DFT results

Q: What does rev-vdW-DF2 give for the band of the antisymmetric deformation of CH3 bonded to C (2 modes per cell) at the reacting site after the step Si-H* + Hf(NEtMe)4 → Si-NEtMe* + HfH(NEtMe)3 on Si(100)-(2×1), with one H on each dimer atom (1.2 nm² cell) (remark: the product may have lower forms)?
A: The intensity-weighted ⟨ν̃_harm⟩ is 1438 cm^-1.

Q: What does r2SCAN give for a N dopant on an O site adjacent to a Sr dopant on a Hf site in monoclinic HfO2 (charge +2, at a 3-fold site of O, C1 symmetry, local vibrational mode: the 2nd highest of 2) (remark: its lab check passed, but had no case like this)?
A: The harmonic frequency is 871 cm^-1, the harmonic mode frequency ω (96-site supercell, Brillouin zone sampled at one point) is 855 cm^-1 and the harmonic vibrational frequency with the defect's ¹⁴N replaced by ¹⁵N is 855 cm^-1.

Q: What does RPBE at r2SCAN's lattice give for a Ti dopant on an Al site adjacent to the H interstitial in wurtzite AlN (charge 0, Cs symmetry, local vibrational mode: the highest of 3, mainly a stretch of Ti-H)?
A: The harmonic frequency is 1776 cm^-1.

Q: What does HSE06 at r2SCAN's lattice give for C on O's site next to interstitial K in alpha-quartz SiO2 (space group P3221) (charge 0, C1 symmetry, local vibrational mode: the 2nd highest of 2, in a phonon gap) (remark: its lab check passed, but had no case like this; may lie within the host's longitudinal optical band)?
A: The harmonic frequency is 919 cm^-1.

Task: estimate the rev-vdW-DF2 result for the band of the rock of NH2 bonded to Si (one mode per cell) at the reacting site after the step N-H* + SiMe2(NMe2)2 → N-SiMe(NMe2)2* + CH4 on (0001) surface of β-Si3N4 bearing 6.0 NH2 and 6.0 NH per square nanometer (supercell cross-section 1.5 nm²) (remark: such values missed their lab check in r2SCAN+rVV10; the product may have lower forms).
Answer: harmonic vibrational frequency 914 cm^-1

Task: estimate the PBEsol result for the band of the bend of OH bonded to Hf (mixed with the bend of OH bonded to two Al; one mode per cell) at the reacting site after the step O-HfCl3* + H2O → O-HfCl2(OH)* + HCl (earlier: HfCl4 binds at O-H and loses Cl as HCl) on surface-hydroxylated α-Al2O3(0001) with bridge-bonded OH at an areal density of 15.3 nm⁻² (supercell cross-section 1.4 nm²) (remark: such values missed their lab check in r2SCAN+rVV10; the product may have lower forms; less sure, as it couples to atoms that were held).
Answer: harmonic vibrational frequency 486 cm^-1

Task: estimate the PBEsol at r2SCAN's lattice result for interstitial N in 4H-SiC (space group P63mc) (4H polytype, charge -1, C1 symmetry, local vibrational mode: the 2nd highest of 2) (remark: may lie within the host's longitudinal optical band).
Answer: harmonic frequency 972 cm^-1